Computed values

r²SCAN gives an O atom (bonded to 2 In and 1 Zn; 2.67 Å from the defect) at interstitial H (charge -1; as a hydroxyl; nearest metals Zn at 2.6 Å, In at 2.7 Å, Ga at 2.7 Å, Zn at 2.8 Å and Ga at 2.9 Å) in underdense amorphous InGaZnO4 of density 4.75 g/cm³ (remark: not checked against measurements; a learned potential made the glass; metals trap two of the electrons, and in HSE06 such forms are almost never as stable as charge +1; includes a lasting rearrangement of the glass; without the cell's charged background, about 0.2 eV higher per unit of positive charge; with the core hole its sign may differ) a ΔEB(O 1s, initial state) with respect to the pristine-film O average of -0.52 eV and an initial-state chemical shift of the O 1s XPS binding energy from the same atom's defect-free value of -0.10 eV.